DFT results

Calculations on PdNi<sub>3</sub>B<sub>2</sub> (Fmm2) (under uniaxial strain of +2% in the [100] direction) with r2SCAN yield a lattice parameter along the a axis of 4.479 angstrom, a cell length b of 7.185 angstrom, a c-axis lattice parameter of 7.070 angstrom, a volumetric mass density of 8.879 g/cc, an average distance from each atom to its closest neighbor of 2.143 angstrom and a shortest Ni–neighbor distance in the first coordination shell of 2.121 angstrom.